First-principles data

Task: estimate the DD-r2SCANH result for V2O5 (Cm).
Answer: Eg^dir − Eg (DD-r2SCANH) 0.28 eV

Task: estimate the DD-r2SCANH with spin-orbit coupling result for low-temperature GeS2 (Fdd2).
Answer: Eg^dir − Eg (DD-r2SCANH) 0.07 eV

Task: estimate the DD-r2SCANH with spin-orbit coupling result for ordered Th5Hf2.5Ti0.5O16 (P2).
Answer: Eg^dir − Eg (DD-r2SCANH) 0.07 eV

Q: What does DD-r2SCANH with spin-orbit coupling give for KTlBr4 (Pnma)?
A: The Eg^dir − Eg (DD-r2SCANH) is 0.00 eV.

Task: estimate the DD-r2SCANH with spin-orbit coupling result for Ruddlesden-Popper Ba3Zr2S7 (P4_2/mnm).
Answer: Eg^dir − Eg (DD-r2SCANH) 0.06 eV

Q: What does DD-r2SCANH with spin-orbit coupling give for Mg2NbN3 (Imm2)?
A: The Eg^dir − Eg (DD-r2SCANH) is 0.53 eV.

Task: estimate the DD-r2SCANH result for Ca2SiO4 (Fd-3m).
Answer: Eg^dir − Eg (DD-r2SCANH) 0.41 eV

Q: What does DD-r2SCANH with spin-orbit coupling give for ZnAl2Se4 (I4_1/a)?
A: The Eg^dir − Eg (DD-r2SCANH) is 0.00 eV.

Task: estimate the DD-r2SCANH with spin-orbit coupling result for SiAs (Fd-3m).
Answer: Eg^dir − Eg (DD-r2SCANH) 0.03 eV

Q: What does DD-r2SCANH with spin-orbit coupling give for SrLuAgTe3 (Cmcm)?
A: The Eg^dir − Eg (DD-r2SCANH) is 0.29 eV.

Q: What does DD-r2SCANH give for B2O3-II?
A: The Eg^dir − Eg (DD-r2SCANH) is 0.23 eV.

Q: What does DD-r2SCANH with spin-orbit coupling give for chalcopyrite CuAlS2 (I-42d)?
A: The Eg^dir − Eg (DD-r2SCANH) is 0.00 eV.

Task: estimate the DD-r2SCANH result for MgAl2O4 (R-3m).
Answer: Eg^dir − Eg (DD-r2SCANH) 0.00 eV

Q: What does DD-r2SCANH with spin-orbit coupling give for NaAgF2 (R-3m)?
A: The Eg^dir − Eg (DD-r2SCANH) is 0.37 eV.

Q: What does DD-r2SCANH with spin-orbit coupling give for Bi2O3 (P3_221)?
A: The Eg^dir − Eg (DD-r2SCANH) is 0.13 eV.

Q: What does DD-r2SCANH with spin-orbit coupling give for ilmenite-type CaPbO3?
A: The Eg^dir − Eg (DD-r2SCANH) is 0.23 eV.